{"compound": "monoclinic Ge₅C", "space_group": "P2₁, no. 4", "system": "uniaxial strain ∥ [010]: +4.5%", "method": "DFT (PBEsol)", "density of states within about 0.4 eV of the Fermi level [states/eV per atom]": 0.302}
{"compound": "RbKCaH4", "space_group": "I4mm", "system": "+1.8% shear strain between [001] and [100]", "method": "BEEF-vdW", "theoretical smallest direct gap [eV]": 3.635}
{"compound": "hexagonal Hf₂N₂Se", "space_group": "P6₃/mmc, no. 194", "method": "r2SCAN meta-GGA", "lowest optical phonon at the zone centre (negative if imaginary) [cm⁻¹]": 51.48, "mean lattice thermal conductivity at 300 K [W/(m K)]": 17.12, "lattice thermal conductivity across the c axis at 300 K [W/(m K)]": 21.15, "lattice thermal conductivity along the c axis at 300 K [W/(m K)]": 9.071, "mean lattice thermal conductivity at 300 K with a single isotope of each element [W/(m K)]": 18.85}
{"compound": "rhombohedral CdMgO₂", "space_group": "R3m, no. 160", "method": "EV93", "remark": "doubtful", "mean electronic relative permittivity": 4.001, "long-wavelength refractive index (mean over directions)": 2.000}
{"compound": "tetragonal ScLaSi", "space_group": "P4/nmm, no. 129", "method": "DFT (PBEsol)", "formation energy [eV per atom]": -0.6}
{"compound": "AlBAsSb", "space_group": "Pmm2", "system": "+1% biaxial strain in the (001) plane", "method": "vdW-DF-cx", "theoretical band gap [eV]": 0.0}
{"compound": "monoclinic SnCdSiO₅", "space_group": "C2/c, no. 15", "system": "pressure: 4 GPa", "method": "optB88-vdW", "volume [Å³ per atom]": 12}
{"compound": "rhombohedral AuK₄RbP₂", "space_group": "R-3m, no. 166", "method": "MS2", "theoretical smallest direct gap [eV]": 1.606}